[DFT-PBEsol] PtNi6Cu (P4/mmm): density of states within about 0.2 eV of the Fermi level = 1.384 states/eV per atom, spin polarisation near the Fermi level = -66.56 %, shear modulus (Hill average) = 98.36 GPa, Young's modulus (Hill average) = 257.8 GPa, elastic constant C11 = 313.4 GPa, elastic constant C12 = 180.5 GPa
[hybrid DFT (HSE06)] Mg6Zn3HgS2Te8 (Cm), +1% biaxial strain in the (100) plane: lattice constant a = 35.95 Å, lattice constant b = 4.447 Å, lattice constant c = 7.703 Å, density = 4.399 g/cm³, mean distance to the nearest neighbour = 2.653 Å, shortest distance from Mg to its first shell of neighbours = 2.433 Å
[hybrid DFT (HSE06)] KNaMnH6 (#119): net moment = 0.33 μB per atom
[WC] PbI2, freestanding sheet, in-plane ε_xx = ε_yy = -0.5%: hole mass (harmonic mean over directions) = 1.104 m_e, energy relative to the unstrained cell = 0.184 meV/atom, mean in-plane stress, positive in tension = -0.095 N/m
[PET-MAD-S 1.6 (machine-learned potential)] Cd3Sn3S4Se2 (C2/m): bulk modulus = 57 GPa
[AM05+SOC] Pd2Ni2Al (#139): net moment = 0.21 μB per atom
[MACE-MPA-0 (machine-learned potential)] YSc4Ir5 (P4/mmm): volume = 17.5 Å³ per atom
[AM05] Sr3MgFe2O9 (P3m1): net moment = 0.00 μB per atom